DFT results

With r2SCAN+rVV10, we obtain for the reaction O-H* + SiMeCl3 → O-SiMeCl2* + HCl (first ligand exchange) on hydroxylated α-cristobalite SiO2(101) (single silanols, 4.9 OH/nm²) (simulation box cross-sectional area: 1.63 nm2) a change in the cell's outward dipole (after the step, with any gaseous product gone, from the surface before the step) of 0.11 e Å.

Calculations on the etch step (*Si)GeI3 → *SiI + GeI2(g) (GeI2 leaving) on hydrogen-terminated silicon (111) with one Si-H bond per top-layer atom (simulation box with 1.15 nm² in-plane area) with r2SCAN+rVV10 yield a change in the cell's outward dipole (at the transition state, from the surface before the step) of -0.15 e Å, a Hirshfeld charge of the reacting Si atom (at the transition state) of 0.07 e, a Hirshfeld charge of the reacting Ge atom (at the transition state) of 0.15 e, a Hirshfeld charge of the reacting I atom (at the transition state) of 0.01 e and a change in the cell's outward dipole (after the step, with any gaseous product gone, from the surface before the step) of 0.22 e Å.

With r2SCAN+rVV10, we obtain for the etch step (*Ge)(*GeH)2GeH + HF(g) → (*Ge)(*GeH)2GeF + H2(g) (HF replacing H) on hydrogen-terminated germanium (110) with one Ge-H bond per top-layer atom (simulation box with 1.36 nm² in-plane area) a change in the cell's outward dipole (at the transition state, from the surface before the step) of -0.06 e Å, a Hirshfeld charge of the reacting Ge atom (at the transition state) of 0.17 e, a Hirshfeld charge of the reacting F atom (at the transition state) of -0.22 e and a change in the cell's outward dipole (after the step, with any gaseous product gone, from the surface before the step) of -0.16 e Å.